Calculated properties

compound	space group	system	functional	remark	result
Nb3ZrO8	Cm, no. 8	on the lattice of ZrTi3O8	DFT (PBE)	-	density of states within about 0.4 eV of the Fermi energy 0.246 states/eV per atom
TiWO4	P2/c, no. 13	-	r2SCAN meta-GGA	doubtful: the average over energy may be far from the value at the Fermi level itself, and can even change the other way	density of states within about 0.4 eV of the Fermi energy 0.263 states/eV per atom
Ni5Co4Fe2Mn	Pmmm, no. 47	at 12 GPa	DFT (PBEsol)	-	density of states within about 0.4 eV of the Fermi energy 1.049 states/eV per atom; spin polarization around the Fermi energy -3.81 %; maximum local spin moment 2.618 μB
NiMnFe2	P4/mmm, no. 123	-	DFT (PBEsol)	doubtful	density of states within about 0.4 eV of the Fermi energy 1.054 states/eV per atom; spin polarization around the Fermi energy -17.81 %; maximum local spin moment 2.532 μB
CuAu2Ge3	P-3m1, no. 164	on the lattice of Au2CuSn3	DFT (PBE)	-	density of states within about 0.4 eV of the Fermi energy 0.441 states/eV per atom
PtSeTe	P3m1	P3m1 order with 75% unlike pairs	r²SCAN+rVV10	-	density of states within about 0.4 eV of the Fermi energy 0.310 states/eV per atom
FeCuS2O8	C2/m, no. 12	-	DFT (PBEsol)	doubtful	density of states within about 0.4 eV of the Fermi energy 0.507 states/eV per atom; spin polarization around the Fermi energy -44.51 %
MoGe2	Pnma	-	RPBE	-	density of states within about 0.4 eV of the Fermi energy 0.157 states/eV per atom
Al3CoRu2	Pmmm, no. 47	-	rev-vdW-DF2	doubtful	density of states within about 0.4 eV of the Fermi energy 0.653 states/eV per atom
VMo2NbS8	P-6m2, no. 187	-	PBE+D3(BJ)	-	density of states within about 0.4 eV of the Fermi energy 0.318 states/eV per atom; spin polarization around the Fermi energy -14.63 %; maximum local spin moment 0.761 μB
Ni7IrGe2Si6	Pm, no. 6	-	r²SCAN+rVV10	-	density of states within about 0.4 eV of the Fermi energy 0.279 states/eV per atom
Al3Zr10Sb3	P-62m, no. 189	+2.4% biaxial strain in the (0001) plane, other dimensions held	AM05	-	density of states within about 0.4 eV of the Fermi energy 0.666 states/eV per atom
Ni4SeTe3	P-3m1, no. 164	P-3m1 order with 25% unlike pairs	DFT (PBE)	doubtful: the average over energy may be far from the value at the Fermi level itself, and can even change the other way	density of states within about 0.4 eV of the Fermi energy 0.691 states/eV per atom
Mo3W5N8	C2/m	-	DFT (PBE)	doubtful: the cells may differ in a second way, such as a distortion that only some of them made, so their differences needn't come from the stated change	density of states within about 0.4 eV of the Fermi energy 0.430 states/eV per atom; energy per atom referenced to the Cm atomic arrangement 7.226 meV per atom
Cd5HgTe6	C2/m	at 1 GPa	LAK	doubtful	density of states within about 0.4 eV of the Fermi energy 0.149 states/eV per atom
ZrHfN	Pm, no. 6	+1.5% biaxial strain in the (001) plane	LAK	-	density of states within about 0.4 eV of the Fermi energy 0.421 states/eV per atom